Computed values

r2SCAN meta-GGA gives the (001) surface of LaTi2Ir2 [I4/mmm] (ending in half a plane of La over Ir) a tensile surface stress averaged over directions of 1.0 N/m. r2SCAN meta-GGA predicts that the (11-1) surface of KNdW2O8 [C2/m] (ending in O over O, from the bulk band edges) (remark: 4f levels left out) has an electron affinity of 3.32 eV. r²SCAN+rVV10 with HSE06 band edges predicts that S on the In site (S_In) in Bi₄In₂S₉ [P-3c1, no. 165] has a zero phonon line (hole capture at charge 0) of 0.65 eV, a relaxation energy (hole capture at charge 0) of 0.65 eV, a mean phonon energy (hole capture at charge 0) of 12 meV, a lower bound on the Huang Rhys factor (hole capture at charge 0) of 55.8 and a classical barrier to nonradiative capture (hole capture at charge 0) of 0.00 eV. r2SCAN meta-GGA gives the Sc₂N (01-12) surface [R-3m, no. 166] (outermost layer Sc, subsurface Sc and 2 N) a work function of 3.21 eV. r2SCAN meta-GGA gives a self-trapped electron polaron in SnNb₂O₆ (tin niobate) [C2/c, no. 15] a trapping energy of 0.18 eV, a level below conduction band of 0.91 eV and a distortion energy of 0.73 eV. r2SCAN meta-GGA gives the (010) surface of BaCuSi2P3 [P21/m] (ending in SiP over SiP, from the bulk band edges) an ionization potential of 5.24 eV. r2SCAN meta-GGA gives dilute B incorporated on the N sublattice (B_N) in ordered Hf₀.₂₅Ti₀.₇₅N [Pm-3m, no. 221] a heat of solution at saturation of 0.38 eV and a change of volume of 3.1 Å³ per solute atom. HSE06 hybrid DFT predicts that an As–Mn defect pair (As_N–Mn_Ga) in GaN (gallium nitride) has a binding energy (positive if they attract) (Fermi level at the valence band's top) of 0.73 eV, a binding energy (positive if they attract) (Fermi level at mid-gap) of 0.89 eV, a binding energy (positive if they attract) (Fermi level at the conduction band's bottom) of 0.01 eV and a binding energy (positive if they attract) (between neutral defects) of 0.89 eV. DD-RSH-CAM predicts that a H interstitial (Hᵢ) in ordered Hg₀.₂₅Cd₀.₇₅Cl₂ [R-3m, no. 166] has a transition level above valence band (+1/-1) of 3.88 eV and a transition level below conduction band (+1/-1) of 1.54 eV. r²SCAN with HSE06 band edges gives Zn incorporated on the Ga sublattice (Zn_Ga) in WZ gallium arsenide (growth conditions giving the lowest defect formation energy) a formation energy with Fermi level in mid gap of -0.25 eV. r²SCAN+U+rVV10 predicts that Fe(H₂PO₄)₂·2H₂O [P2₁/c, no. 14] has a magnetic moment of 0.00 μB/atom. r²SCAN+rVV10 with HSE06 band edges gives Cu on the Ga site (Cu_Ga) in CuGaTeSe [Cc, no. 9] (growth conditions giving the lowest defect formation energy) a formation energy with Fermi level at valence band top (charge 0) of 1.11 eV, a formation energy with Fermi level at valence band top (charge -1) of 1.20 eV and a formation energy with Fermi level at valence band top (charge -2) of 1.61 eV. RPA+ on r²SCAN's orbitals predicts that In migration by the vacancy mechanism in Ga2O3 (β-phase, on Ga's site, paired with a vacancy of Ga, charge -3) (remark: The r2SCAN search in the smaller supercell gave a path whose top lies 0.4 eV above this path's highest saddle in that same cell; this method missed its lab check) has a migration barrier (along [0 1 0]) of 1.85 eV. r²SCAN+rVV10 with HSE06 band edges gives Se on Zn's site in HgZn2Se3 [Cc] (site 4a at 0.0 0.42 0.0) a unpaired electrons (charge +2) of 0.00, a unpaired electrons (charge +1) of 1, a unpaired electrons (charge 0) of 0.00 and a unpaired electrons (charge -2) of 0.00. r2SCAN meta-GGA predicts that the AlCr₄Se₈ (100) surface [F-43m, no. 216] (outermost layer 2 Se, subsurface Cr₂Se₂) has an outer atoms move out from slab middle (Se) of 0.07 Å. HSE06 hybrid DFT gives O on As's site in chalcopyrite CdSnAs2 [I-42d] a transition level above valence band (+1/0) of 0.28 eV and a transition level below conduction band (+1/0) of 0.00 eV. r²SCAN with HSE06 band edges gives Si on Al's site in SrAl2Sb2O7 [R32] a unpaired electrons (charge +1) of 0.00, a unpaired electrons (charge 0) of 1 and a unpaired electrons (charge -1) of 0.00. HSE06 hybrid DFT predicts that the (111) surface of C [Fd-3m] (ending in C over C, from the bulk band edges) has an electron affinity of 2.35 eV. Experiment gives it an electron affinity of -1.3 eV (diamond, (111) face, hydrogen-terminated surface). r²SCAN with HSE06 band edges gives Dy on La's site in tetragonal LaVO4 [I41/amd] (in the growth that favours it most) a formation energy with Fermi level at valence band top (charge 0) of 0.38 eV. r²SCAN+rVV10 with HSE06 band edges gives Ca on the Li site (Ca_Li) in LiCaYBr₆ [P-31c, no. 163] (growth conditions giving the lowest defect formation energy) (remark: further charges may be stable) a formation energy with Fermi level in mid gap of -0.91 eV. HSE06 hybrid DFT predicts that F incorporated on the O sublattice (F_O) in La₃YO₆ [R-3, no. 148] (Wyckoff site 18f, x = 0.03, y = 0.21, z = 0.41) has a transition level above valence band (+1/0) of 5.06 eV, a transition level below conduction band (+1/0) of 0.32 eV, a transition level above valence band (0/-1) of 5.22 eV and a transition level below conduction band (0/-1) of 0.16 eV. r2SCAN meta-GGA gives the hexagonal ZrRuAs (11-21) surface (outermost layer RuAs, subsurface Zr) a work function of 4.07 eV. r²SCAN with HSE06 band edges gives N incorporated on the O sublattice (N_O) in Ca₄NiO₆ [R-3c, no. 167] (chemical potential limit: equilibrium with host decomposition phases) a formation energy with Fermi level in mid gap of 4.98 eV. r2SCAN meta-GGA predicts that the neutral Ga vacancy (V_Ga) in ordered Ga₁.₅Al₀.₅O₃ [P-1, no. 2] (Ga-rich chemical potentials, position 2i, (x, y, z) = (0.11, 0.18, 0.7)) has a formation energy of 9.60 eV.